Computed values

Positive charge carriers (holes) in AuAgO₂ (space group P2₁/c) was studied in r2SCAN + SOC (remark: The undoped crystal's own electrons and holes change the coefficient by 10 μV/K or more up to 10¹⁹ per cm³ at 900 K, and the second set's often at heavier doping and lower temperature too. Those values, of which some even have their sign reversed, hang on the gap, and on giving electrons and holes the same relaxation time. r2SCAN usually makes a gap too narrow. HSE06 gives these bands a gap of 1.85 eV), where its peak τ-scaled power factor σS²/τ at 300 K equals 13 ×10¹⁰ W/(m K² s), its peak τ-scaled power factor σS²/τ at 600 K equals 38 ×10¹⁰ W/(m K² s) and its peak τ-scaled power factor σS²/τ at 900 K equals 57 ×10¹⁰ W/(m K² s).
Within r2SCAN meta-GGA, Zn₃Zr₃N (space group Fd-3m) is found to have an αV/3 at 1000 K of 11.9 ppm/°C and an αV/3 at 1300 K of 12.2 ppm/°C.
Ru2TiGe (space group Fm-3m) was studied in r2SCAN meta-GGA, where its pressure coefficient dω/dp of the highest optical phonon equals 2.1 cm-1/GPa, its mode gamma of the highest-energy phonon equals 2.08, its smallest Gruneisen parameter of phonon modes at 50 cm-1 and above equals 1.88 and its elastic bulk modulus equals 248 GPa.
GaHg₂AgS₄ (space group I-42m) was studied in r2SCAN meta-GGA, where its second-order elastic constant C11 equals 77.9 GPa, its second-order elastic constant C12 equals 57.1 GPa, its second-order elastic constant C13 equals 56.2 GPa, its second-order elastic constant C33 equals 72.5 GPa, its second-order elastic constant C44 equals 22.8 GPa and its second-order elastic constant C66 equals 26.5 GPa.